Compound & System & Theory & Mean lattice thermal conductivity in grains of 20 nm at 300 K by the Boltzmann equation in PBEsol, with one element's mass changed [W/(m K)] \\
\hline
chalcopyrite AgAlTe$_2$ & temperature: 300, grain: 20, mass of: Ag, mass: 6.9 & Boltzmann equation in PBEsol, with Ag's mass set to 6.9 & 1.41 \\